L21 GaNi2Sc / DFT-r2SCAN (remark: not checked against measurements) / product ρλ of resistivity and mean free path (constant mean free path): 8.72 ×10⁻¹⁶ Ω m²
Ni2LuGe2 (#139) / RPBE (remark: not checked against measurements) / product ρλ of resistivity and mean free path (constant mean free path, along a): 12.7 ×10⁻¹⁶ Ω m² / product ρλ of resistivity and mean free path (constant mean free path, along c): 8.80 ×10⁻¹⁶ Ω m² / product ρλ of resistivity and mean free path (constant mean free path, averaged over directions): 11.1 ×10⁻¹⁶ Ω m²
GaNi2 (#194), r2SCAN structure / DFT-PBEsol (remark: the lattice has imaginary phonons at 295 K in one or more functionals) / product ρλ of resistivity and mean free path (constant mean free path, along a): 9.38 ×10⁻¹⁶ Ω m² / product ρλ of resistivity and mean free path (constant mean free path, along c): 23.8 ×10⁻¹⁶ Ω m² / product ρλ of resistivity and mean free path (constant mean free path, from the conductivity's mean over directions): 11.8 ×10⁻¹⁶ Ω m²
InCu4Mg (#216) / DFT-PBEsol (remark: not checked against measurements) / product ρλ of resistivity and mean free path (constant mean free path): 8.61 ×10⁻¹⁶ Ω m²
Li2CdSn (Fm-3m), r2SCAN structure / DFT-PBEsol (remark: the lattice has imaginary phonons at 295 K in one or more functionals) / product ρλ of resistivity and mean free path (constant mean free path): 11.7 ×10⁻¹⁶ Ω m²
fluorite-type Ga2Au, r2SCAN structure / r2SCAN + SOC / product ρλ of resistivity and mean free path (constant mean free path): 11.2 ×10⁻¹⁶ Ω m²
MoRhP (Pnma), r2SCAN structure, axes b < a < c / DFT-r2SCAN / product ρλ of resistivity and mean free path (constant mean free path, along a): 34.4 ×10⁻¹⁶ Ω m² / product ρλ of resistivity and mean free path (constant mean free path, along b): 17.2 ×10⁻¹⁶ Ω m² / product ρλ of resistivity and mean free path (constant mean free path, along c): 43.8 ×10⁻¹⁶ Ω m² / product ρλ of resistivity and mean free path (constant mean free path, from the conductivity's mean over directions): 27.3 ×10⁻¹⁶ Ω m²
YIrSi (Pnma), r2SCAN structure, axes b < a < c / LAK / product ρλ of resistivity and mean free path (constant mean free path, along a): 41.0 ×10⁻¹⁶ Ω m² / product ρλ of resistivity and mean free path (constant mean free path, along b): 22.0 ×10⁻¹⁶ Ω m² / product ρλ of resistivity and mean free path (constant mean free path, along c): 31.3 ×10⁻¹⁶ Ω m² / product ρλ of resistivity and mean free path (constant mean free path, from the conductivity's mean over directions): 29.5 ×10⁻¹⁶ Ω m²